DFT results

Si(001) − 2 Si + 1 B + 2 P + 2 H (model 20474e); PBEsol; energy from the start -0.44 eV
HfO2: polar orthorhombic HfO2 with 1 Al and 3 H added, and 1 Hf removed, structure 379fcd; PBEsol; energy from the start -0.29 eV
SiC: 4H-SiC with 2 C, 1 F and 1 N added, in charge state +1, structure cb4c1b; PBEsol; energy from the start -5.05 eV